Computed values

Q: What does r2SCAN meta-GGA give for RhNbO4 (P-1)?
A: The net magnetic moment μ is 0.00 μB/atom.

Q: What does r²SCANh give for NaCuHf(CN₂)₃ (P6₃)?
A: The volume per atom is 13.0 A^3/atom.

Q: What does r²SCAN+U give for RbCuMnF6 (C2/m)?
A: The heat of formation is -2.58 eV/atom.

Task: estimate the DFT (PBE) result for NdRuSi (P4/nmm).
Answer: heat of formation -0.76 eV/atom

Task: estimate the r2SCAN meta-GGA result for NaLiGeO3 (Cm).
Answer: heat of formation -1.97 eV/atom

Q: What does HSE06 hybrid DFT give for RbPdF₃ (Pm3̄m)?
A: The heat of formation is -2.04 eV/atom.

Q: What does r²SCAN+U give for AgAsF6 (R-3)?
A: The net magnetic moment μ is 0.00 μB/atom.

Q: What does r²SCAN+U give for CoFe₂TcO₆ (Pna2₁)?
A: The volume per atom is 10.9 A^3/atom.

Q: What does r²SCAN+rVV10 give for NaCuHfSe₃ (Pnma)?
A: The density ρ is 6.41 g/cc, the energy above the convex hull of competing phases is -20 meV atom⁻¹ and the cohesive energy of the solid is 4.57 eV/atom.

Task: estimate the r²SCAN+rVV10 result for CsSbO₂ (C2/c).
Answer: density ρ 5.16 g/cc and cohesive energy of the solid 4.00 eV/atom

Q: What does r2SCAN meta-GGA give for TaNi6Al (P4/mmm)?
A: The energy above the convex hull of competing phases is -14 meV atom⁻¹ and the electronic density of states at the Fermi level N(EF) is 0.13 per eV per atom.

Q: What does r2SCAN meta-GGA give for KNb3O6 (Immm)?
A: The net magnetic moment μ is 0.00 μB/atom.